First-principles data

With DFT-PBEsol, we obtain for BaCdTe2 (I-4m2) a hole mass (harmonic mean over directions) of 0.226 m_e, a shear modulus (Hill average) of 16.14 GPa, a Young's modulus (Hill average) of 42.45 GPa, an elastic constant C11 of 70.73 GPa and an elastic constant C12 of 14.49 GPa.